Crystal	Symmetry	System	Theory	Remark	Result
Li15Al2Si3	R3m	-	DFT-PBE	-	magnetic moment 0.00 μB/atom
CsF6Sb	R-3	-	DFT (r2SCAN)	-	bulk modulus 14 GPa
magnesium vanadium boride (MgV2B6)	P6/mmm	-	DFT-PBE	-	computed band gap 0.00 eV
CCr2Ge2Mn2	I4/mmm	-	r2SCAN+rVV10	-	volume 14.0 Å³/atom
cerium tin fluoride (CeSnF7)	P21	-	r2SCAN+U	the magnetic order is undecided	magnetic moment 0.11 μB/atom
RhTe	P63/mmc	-	r2SCAN+rVV10	-	mismatch between the filled Rh d states and copper's 0.56 eV
calcium rhenium oxide (Ca3ReO6)	P21/c	-	DFT (r2SCAN)	-	formation energy -2.75 eV/atom
FO5Ru3	Pmn21	-	DFT-PBE	-	bulk modulus 228 GPa
ytterbium magnesium silicide (YbMgSi)	P-62m	-	DFT (r2SCAN)	-	magnetic moment 0.00 μB/atom
BrCl3CsZn	P1	-	DFT (r2SCAN)	-	density 3.02 g/cm³; energy above competing phases 34 meV/atom; cohesive energy 2.68 eV/atom
hexagonal BaCoO3	-	double counting: following, kelvin: 600	PBEsol+DMFT at 600 K	-	magnetic ions' share of the states at the poorer edge of that gap 0.0 %
iron tantalum selenide (FeTaSe3)	C2/m	-	r2SCAN+rVV10	-	density 6.99 g/cm³; energy above competing phases 19 meV/atom; cohesive energy 4.97 eV/atom; states at Fermi level 0.11 per eV per atom
yttrium copper antimonide (YCuSb2)	P4/nmm	-	hybrid DFT (HSE06)	-	computed band gap 0.00 eV
Co3NiPtCu	C2	transition: Curie	PBE linear response	-	Curie-Weiss temperature by linear response 1363 K; magnon bandwidth by linear response 544 meV
ClLuS	P21/c	-	DFT (r2SCAN)	-	magnetic moment 0.00 μB/atom
intermetallic Li2MgSn	F-43m	-	hybrid DFT (HSE06)	-	computed band gap 0.08 eV